crystal & case & theory & remark & result \\
\hline
NH2/NH-terminated amorphous Si3N4 (4.3 NH2/nm², 4.3 NH/nm²) & reaction N-H* + HfCl4 → N-HfCl3* + HCl at a full inhibitor layer of CF3COOH (bound by CF3COOH + NH2* → C2O2F3* + NH3; 3.4 per nm²), less one molecule per cell,, supercell area 1.16 nm², p_gas = 10 Pa & transition-state theory on ωB97M-V//r2SCAN+rVV10 & not checked against measurements; its edge-sharing tetrahedra may be unusually reactive; one patch of a glass that a learned potential made; the slab has a lower form; with estimated vibrations & Arrhenius activation energy of the reaction from the adsorbed state (250 °C) 1.00 eV; log10 of the rate constant of the reaction from the adsorbed state in s⁻¹ (250 °C) 3.5; log10 of the reverse rate constant in s⁻¹ (250 °C) 9.8; Arrhenius activation energy of desorption of the gaseous product (250 °C) 0.34 eV; log10 of the rate constant of desorption of the gaseous product in s⁻¹ (250 °C) 12.5; log10 of the reaction probability per collision (250 °C) -3.2 \\
clean Ru(0001) surface & reaction Mo(NtBu)2(NMe2)2 → C12H29MoN4* + H* (by C-H scission; Mo(NtBu)2(NMe2)2 = bis(tert-butylimido)bis(dimethylamido)molybdenum), supercell area 1.57 nm², p_gas = 10 Pa & transition-state theory on rev-vdW-DF2//r2SCAN+rVV10 & this method missed its lab check on sticking probabilities; with estimated vibrations & Arrhenius activation energy of the reaction from the adsorbed state (250 °C) 0.28 eV; log10 of the rate constant of the reaction from the adsorbed state in s⁻¹ (250 °C) 11.3; log10 of the reverse rate constant in s⁻¹ (250 °C) 3.9; log10 of the reaction probability per collision (250 °C) 0.0 \\